Computed values

crystal & case & functional & remark & Pt 4f7/2 binding energy (referenced to the Fermi level, calibrated to one measured line) [eV] & Pt 4f7/2 core-level shift with respect to the substrate line [eV] & initial-state part of BE(Pt 4f7/2) − BE(substrate Pt 4f7/2) [eV] & final-state contribution to the Pt 4f7/2 core-level shift relative to the substrate peak [eV] \\
\hline
bare Pt(111) & surface Pt atom (bonded to H and 9 Pt; level with the adsorbate-free surface's top heavy atom; one of 6 alike) beside reacted B2H6 (split into B2H3 (on Pt) and 3 × H (on Pt)), coverage 0.94 per nm² & r²SCAN ΔSCF on r²SCAN+rVV10 geometries & its lab check passed, but had no case like this; other products may be lower & 70.92 & -0.14 & -0.35 & 0.21 \\